Calculated properties

When gaseous NiPr (name: isopropylnitrene) is calculated with r2SCAN-D4//ωB97X-D3(BJ) (remark: this method's mean absolute error is over its lab check's limit), the adiabatic electron affinity (AEA) is 0.33 eV.

When gaseous Ta(OMe)5 (name: pentamethoxotantalum) is calculated with B2GP-PLYP-D3(BJ)//ωB97X-D3(BJ) (remark: not checked against measurements; the ion is at best metastable), the adiabatic electron affinity (AEA) is -0.42 eV and the VDE (anion) is 0.36 eV.

When gaseous TaO(NH2)3 (name: triamidooxotantalum) is calculated with ωB97M-V//ωB97X-D3(BJ) (remark: not checked against measurements; the ion is at best metastable; a dipole-bound anion wouldn't show in this basis), the adiabatic electron affinity (AEA) is -0.32 eV.

When gaseous BH(NEt2) (name: (diethylamido)hydridoboron) is calculated with CCSD(T)//ωB97X-D3(BJ) (remark: not checked against measurements; the ion is at best metastable), the adiabatic electron affinity (AEA) is -0.01 eV and the VDE (anion) is 0.22 eV.

When gaseous (CH3)3SiCH2Si(CH2)(CH3)2 is calculated with ωB97M-V//ωB97X-D3(BJ) (remark: not checked against measurements), the adiabatic electron affinity (AEA) is 1.08 eV.

When gaseous MgH(NH2) (name: amidohydridomagnesium) is calculated with r2SCAN-D4//ωB97X-D3(BJ) (remark: not checked against measurements; the ion is at best metastable), the adiabatic electron affinity (AEA) is 0.27 eV and the VDE (anion) is 0.77 eV.

We ran r2SCAN-D4//ωB97X-D3(BJ) on gaseous SiF3(OEt) (name: ethoxytrifluorosilane) (remark: not checked against measurements; the ion is at best metastable; a dipole-bound anion wouldn't show in this basis) and found that its adiabatic electron affinity (AEA) is -0.57 eV.

We ran PBE0-D3(BJ)//ωB97X-D3(BJ) on gaseous SiH2(iPr) (name: dihydrido(isopropyl)silicon) (remark: this method's mean absolute error is over its lab check's limit) and found that its adiabatic electron affinity (AEA) is 1.15 eV.

We ran PBE0-D3(BJ)//ωB97X-D3(BJ) on gaseous BH3(thf) (name: trihydrido(tetrahydrofuran)boron) (remark: not checked against measurements; the ion is at best metastable; a dipole-bound anion wouldn't show in this basis) and found that its adiabatic electron affinity for forming the anion as weakly bound fragments is -0.40 eV.

We ran r2SCAN-D4//ωB97X-D3(BJ) on gaseous InH3(NHMe2) (name: (dimethylamine)trihydridoindium) (remark: not checked against measurements; the ion is at best metastable; a dipole-bound anion wouldn't show in this basis) and found that its adiabatic electron affinity for forming the anion as weakly bound fragments is 0.02 eV.

We ran ωB97M-V//ωB97X-D3(BJ) on gaseous MoH (name: molybdenum monohydride) (remark: not checked against measurements; a ground state's spin is unsure) and found that its adiabatic electron affinity (AEA) is 0.53 eV and its VDE (anion) is 0.53 eV.

We ran ωB97M-V//ωB97X-D3(BJ) on gaseous NCC (remark: not checked against measurements) and found that its adiabatic electron affinity (AEA) is 2.83 eV.